Computed values

[GGA-PBEsol] a 4-atom Au cluster on bare Ge(100), with buckled dimers (p(2×2)), unreacted with the surface (remark: the same calculation in r2SCAN+rVV10 missed its lab check; rests on an intact structure that is metastable against reacting with the surface; the flat form isn't level): energy of the heaped or upright form less the flat-lying form = 0.59 eV
[HSE06+D3(BJ)//r2SCAN+rVV10] 4-atom Mo cluster on bare β-Si₃N₄(0001), unreacted with the surface (remark: the same calculation in r2SCAN+rVV10 missed its lab check; an atom lies within the surface; the surface is metastable, as it has a lower form; the flat form isn't level): energy of the heaped or upright form less the flat-lying form = -0.10 eV
[GGA-PBEsol] a 6-atom Cu cluster on Ta(110), unreacted with the surface (remark: the same calculation in r2SCAN+rVV10 missed its lab check): energy of the heaped or upright form less the flat-lying form = 0.97 eV
[r2SCAN+rVV10] 2-atom Ir nanocluster on a single-layer 1T-PtSe₂ nanosheet, unreacted with the surface (remark: this method missed its lab check; rests on an intact structure that is metastable against reacting with the surface; the flat form isn't level): energy of the heaped or upright form less the flat-lying form = 0.19 eV
[GGA-PBEsol] Ni_5 cluster on monolayer MoS₂, unreacted with the surface (remark: the same calculation in r2SCAN+rVV10 missed its lab check): energy of the heaped or upright form less the flat-lying form = 0.84 eV
[GGA-PBEsol] a 4-atom Cu cluster on bare monoclinic ZrO2(-111), unreacted with the surface (remark: the same calculation in r2SCAN+rVV10 missed its lab check): energy of the heaped or upright form less the flat-lying form = 0.56 eV
[r2SCAN+rVV10] 2-atom Ni cluster on TiN(111) capped by 1 ML O occupying the N sites of the following layer, unreacted with the surface (remark: this method missed its lab check; rests on an intact structure that is metastable against reacting with the surface; an idealized termination): energy of the heaped or upright form less the flat-lying form = 0.51 eV
[rev-vdW-DF2] Mo_3 cluster on the clean α-MoO₃(010) surface, unreacted with the surface (remark: the same calculation in r2SCAN+rVV10 missed its lab check; an atom lies within the surface): energy of the heaped or upright form less the flat-lying form = 0.01 eV
[RPBE] Mn_4 cluster on bare TaN(100) with a distorted cubic structure of the substrate, unreacted with the surface (remark: the same calculation in r2SCAN+rVV10 missed its lab check; rests on an intact structure that is metastable against reacting with the surface; a soft, vacancy-free slab, unlike the real crystal): energy of the heaped or upright form less the flat-lying form = 0.34 eV
[r2SCAN+rVV10] 3-atom Cu cluster on bare Si0.5Ge0.5(100), with buckled dimers (p(2×2)), unreacted with the surface (remark: this method missed its lab check; may include a change of the surface itself; an atom lies within the surface): energy of the heaped or upright form less the flat-lying form = 0.10 eV
[rev-vdW-DF2] Ir_n (n = 4) on an α-cristobalite SiO₂(101) slab carrying 4.9 surface NH₂ groups/nm², unreacted with the surface (remark: the same calculation in r2SCAN+rVV10 missed its lab check; may include a change of the surface itself; rests on an intact structure that is metastable against reacting with the surface; the surface is metastable, as it has a lower form): energy of the heaped or upright form less the flat-lying form = -0.23 eV
[GGA-PBEsol] Ir_4/TiO₂(110) (rutile, clean surface), unreacted with the surface (remark: the same calculation in r2SCAN+rVV10 missed its lab check; depends on the slab's thickness): energy of the heaped or upright form less the flat-lying form = 0.02 eV
[r2SCAN+rVV10] W_4 cluster on the clean m-HfO₂(-111) surface, unreacted with the surface (remark: this method missed its lab check): energy of the heaped or upright form less the flat-lying form = 0.57 eV
[HSE06+D3(BJ)//r2SCAN+rVV10] Ru_2 cluster on α-Al₂O₃(0001) hydroxylated with 15.3 bridging OH per nm², unreacted with the surface (remark: the same calculation in r2SCAN+rVV10 missed its lab check): energy of the heaped or upright form less the flat-lying form = -0.30 eV
[r2SCAN+rVV10] a 2-atom Ag cluster on Al(111), unreacted with the surface (remark: this method missed its lab check): energy of the heaped or upright form less the flat-lying form = 1.32 eV
[r2SCAN+rVV10] a 6-atom Mo cluster on Mo(110), unreacted with the surface (remark: this method missed its lab check): energy of the heaped or upright form less the flat-lying form = 2.00 eV